{"formula": "bare (111)-oriented iridium surface", "case": "ordered monolayer of the thiol C18H38S (R-SH → RS* + ½ H2, R = octadecyl), packing density 5.24 molecules/nm², 1 per supercell", "xc": "optB88-vdW on rev-vdW-DF2 geometries", "remark": "not checked against measurements; noisy by about 0.05 eV", "WF of the uncoated surface [eV]": 5.77}
{"formula": "cubic GaAs", "case": "point defect Cᵢ, charge 0, spin 1, about Cs symmetry, nucleus: As with 4 Ga at 2.42 to 2.46 Å, 4.91 Å from the atom with the most spin, mean of 2 alike", "xc": "DD-PBE0 on HSE06 geometries", "remark": "the isotropic part lacks core polarization", "isotropic part of the ⁷⁵As hyperfine interaction [MHz]": 30.8, "⁷⁵As anisotropic hyperfine constant b (A∥ = a + 2b) [MHz]": 4.87}
{"formula": "m-HfO₂", "case": "point defect H(O), three-coordinate oxygen site, charge state +1, defect density 1 × 10^20 cm^-3, without electron-phonon scattering, orientationally averaged", "xc": "r²SCAN + T-matrix and Boltzmann transport", "remark": "this method missed its lab check on dopants that give free carriers; the defect's scattering is probably a little low; the host's anharmonic force constants fit less well than usual", "suppression of the phonon thermal conductivity at 300 K [%]": 7.6, "extra thermal resistivity at T = 300 K [m K/kW]": 6.3}
{"formula": "a-SiCN:H with 39 at.% H (modeled as Si₃₆N₂₂C₂₈H₅₄)", "case": "reaction Si-H + NH3 → Si-NH2 + H2 of one molecule with one Si-H bond, at one 1.49 Å bond picked as typical, with the attacked Si bonded to 1 H and 3 C, and the leaving H to 1 Si, in the product", "xc": "r²SCAN+rVV10", "remark": "the glass is a bond-switching model", "QTAIM charge of the attacked Si center [e]": 2.87, "QTAIM charge of the molecule's N atom [e]": -1.59}
{"formula": "(101)-oriented α-cristobalite SiO₂ with a single-silanol surface concentration of 4.9 × 10¹⁴ cm⁻²", "case": "N atom (in C10H23MoN3; bonded to 2 C and Mo) of the adsorbed product of the step O-Mo(NtBu)2(NMe2)* + O → O-Mo(NtBu)2(NMeCH2)* + OH (earlier: Mo(NtBu)2(NMe2)2 binds at O-H and loses NMe2 as HNMe2), θ = 0.61 nm⁻²", "xc": "HSE06 ΔSCF on r²SCAN+rVV10 geometries", "remark": "not checked against measurements; the product may have lower forms", "core-level N 1s binding-energy shift (relative to N bonded to 2 C and Mo in gaseous Mo(NtBu)2(NMe2)2) [eV]": 2.13}
{"formula": "gaseous BiMe2", "case": "name: dimethylbismuth", "xc": "r²SCAN-D4//ωB97X-D3(BJ)", "remark": "not checked against measurements", "ionization energy without geometry relaxation [eV]": 7.28, "EA (vertical) [eV]": 0.69, "EA_adiab [eV]": 0.81, "vertical detachment energy of the anion [eV]": 0.78}
{"formula": "bcc Mo(211) with one adsorbed N atom per cell", "case": "146 Å² surface cell", "xc": "PBEsol + Boltzmann transport", "remark": "the same calculation in r2SCAN missed its lab check", "complement of the specularity parameter, 1 - p (0 for specular scattering)": 0.591, "surface-scattering contribution to the resistivity–thickness product per surface, thick-film limit, averaged over current directions [μΩ cm nm]": 6.59, "thickness-normalized surface resistivity contribution, Δρ·t per surface, thick film, [11̄1̄] current direction [μΩ cm nm]": 5.75, "thickness-normalized surface resistivity contribution, Δρ·t per surface, thick film, [011̄] current direction [μΩ cm nm]": 7.42, "diffuse scattering cross-section per defect, σ_diff [Å²]": 24.0, "defect-induced increase in the resistivity-thickness product, scaled to a defect density of 1 nm⁻² [μΩ cm nm]": 2.67}
{"formula": "zinc-blende Si₀.₅Ge₀.₅", "case": "(Fᵢ + V(Ge)) complex, ordered alloy, charge state -2, S = 1/2, approximately Cs symmetry", "xc": "PBEsol on HSE06 geometries", "sum of F atomic spin populations [electrons]": 0.02, "sum of Ge atomic spin populations [electrons]": 0.55, "sum of Si atomic spin populations [electrons]": 0.43}